Compound  Space group  Functional  Result
monoclinic ordered KBr0.2Cl0.8  C2/m, #12  r²SCAN+rVV10 shifted to the HSE06 gap  refractive index in the long-wavelength limit 1.56; electronic dielectric constant 2.44; real refractive index (589 nm) 1.58; Δn(λ → ∞) 0.001; birefringence Δn at 589 nm 0.001; Abbe number (νd) 47
triclinic TlCoFeF6  P-1, #2  r²SCAN+U  effective valence band density of states (300 K) 9.4e+20 cm^-3; separation of the two highest valence bands in the VBM spin channel 0.05 eV; energy separation between the spin-up and spin-down valence-band maxima 0.01 eV